At the DFT-r2SCAN level, a Ti dopant on a W site (Ti_{W}) in tungstic oxide in P2₁/c (remark: this charge state isn't settled) shows a net atomic charge of Ti from Bader analysis, defect charge state +2 of 2.34 e, a net atomic charge of Ti from Bader analysis, defect charge state +1 of 2.34 e and a net atomic charge of Ti from Bader analysis, defect charge state -2 of 2.36 e. According to r²SCAN+rVV10, a top Ti atom (originally bonded to 5 O) carrying 2 CH3COO (the surface has 2 H on its O atoms) on bare rutile TiO2(110) (1.15 nm² cell) (remark: a state may be metastable; sensitive to the slab's thickness) has a net Bader charge on the Ti atom of 2.35 e, a total ligand charge from Bader analysis of -1.25 e, an outward atomic displacement of Ti of 0.75 Å, a shortest Ti-surface bond distance, d_min of 1.92 Å and a number of remaining Ti–surface bonds of 4. At the DFT-r2SCAN level, Ti on Ga's site in GaAl7N8 in Cm (an ordered alloy) shows a net atomic charge of Ti from Bader analysis, defect charge state +1 of 2.06 e, a net atomic charge of Ti from Bader analysis, defect charge state 0 of 1.79 e and a net atomic charge of Ti from Bader analysis, defect charge state -1 of 1.45 e.